Calculated properties

| Compound | Symmetry | Case | Theory | Remark | Magnetic moment [μB per atom] | experiment |
|---|---|---|---|---|---|---|
| Cu2Cr2PAs | P4mm | - | PBEsol | - | 0.03 | - |
| VSnSe2S2 | P3m1, trigonal | -4.5% uniaxial strain along [1-100], other dimensions held | LDA | - | 0.17 | - |
| tetragonal Mn3Ga | - | +3% uniaxial strain along [100] | LDA | - | 0.36 | unstrained Mn3Ga (D022, I4/mmm): saturation moment per atom = 0.26 μB |
| alpha-MnS | Fm-3m, cubic | at 3 GPa | HSEsol | not the ground state | 2.48 | - |
| MnTe | P63/mmc | -1.5% biaxial strain in the (0001) plane, other dimensions held | r2SCAN | - | 0.00 | - |
| SrV2CrO7 | Pmmn | - | PBE+U | - | 0.36 | - |
| stannite Cu2MnSnSe4 | I-42m | +1.8% shear strain between [001] and [100] | r2SCAN | - | 0.61 | - |
| Cs2MgMnF6 | R3m, rhombohedral | - | r2SCAN | - | 0.00 | - |